{"compound": "gas-phase ion-pair formation e⁻ + TiCpBr3 → TiCpBr2⁺ + Br⁻ + e⁻", "method": "B2GP-PLYP-D3(BJ)//ωB97X-D3(BJ)", "remark": "not checked against measurements", "thermochemical threshold Eth(0 K) [eV]": 7.41}
{"compound": "gas-phase electron–CF3CH2OH collision process yielding the CF2CH2OH⁺ fragment ion, a neutral F atom and 2 free electrons", "system": "parent molecule: 2,2,2-trifluoroethanol", "method": "PBE0-D3(BJ)//ωB97X-D3(BJ)", "thermochemical threshold Eth(0 K) [eV]": 13.13}
{"compound": "the gas-phase dissociative ionization e⁻ + Hf(NMe2)(OH)2 → Hf(NMe2)(OH)⁺ + OH + 2 e⁻", "method": "r²SCAN-D4//ωB97X-D3(BJ)", "remark": "not checked against measurements", "thermochemical threshold Eth(0 K) [eV]": 11.51}
{"compound": "gas-phase dissociative ionization e⁻ + ZrCl3(NEt2) → ZrCl3⁺ + NEt2 + 2 e⁻", "method": "ωB97M-V//ωB97X-D3(BJ)", "remark": "not checked against measurements", "thermochemical threshold Eth(0 K) [eV]": 11.72}
{"compound": "dissociative ionization of gaseous ReBr by electron impact to form Re⁺ + Br + 2 e⁻", "method": "ωB97M-V//ωB97X-D3(BJ)", "remark": "not checked against measurements; a ground state's spin is unsure", "thermochemical threshold Eth(0 K) [eV]": 10.28}
{"compound": "dissociative electron attachment to gas-phase FeOCl yielding O⁻ and FeCl", "method": "r²SCAN-D4//ωB97X-D3(BJ)", "remark": "not checked against measurements; a ground state's spin is unsure", "thermochemical threshold Eth(0 K) [eV]": 3.59}
{"compound": "gas-phase dissociative electron attachment e⁻ + AsMe2(SMe) → AsMe(SMe)⁻ + CH3", "method": "ωB97M-V//ωB97X-D3(BJ)", "remark": "not checked against measurements", "thermochemical threshold Eth(0 K) [eV]": 1.44}
{"compound": "gas-phase dissociative ionization e⁻ + Ru(OMe)2 → Ru(OMe) + OCH3⁺ (rearranged) + 2 e⁻", "method": "ωB97M-V//ωB97X-D3(BJ)", "remark": "not checked against measurements", "thermochemical threshold Eth(0 K) [eV]": 10.48}
{"compound": "gas-phase electron-impact dissociative ionization CF3CF2CH3 + e⁻ → F⁺ + CH3CFCF3 + 2e⁻", "system": "parent molecule: 1,1,1,2,2-pentafluoropropane", "method": "ωB97M-V//ωB97X-D3(BJ)", "thermochemical threshold Eth(0 K) [eV]": 22.53}
{"compound": "gas-phase electron–SeI4 collision process yielding the SeI3⁺ fragment ion, a neutral I atom and 2 free electrons", "method": "ωB97M-V//ωB97X-D3(BJ)", "remark": "not checked against measurements", "thermochemical threshold Eth(0 K) [eV]": 7.95}
{"compound": "gas-phase electron–CBr2 collision process yielding the CBr⁺ fragment ion, a neutral Br atom and 2 free electrons", "method": "CCSD(T)//ωB97X-D3(BJ)", "thermochemical threshold Eth(0 K) [eV]": 11.27}
{"compound": "gas-phase dissociative electron attachment e⁻ + Ru(allyl)Br(CO) → Ru(allyl)(CO) + Br⁻", "method": "ωB97M-V//ωB97X-D3(BJ)", "remark": "not checked against measurements", "thermochemical threshold Eth(0 K) [eV]": 0.06}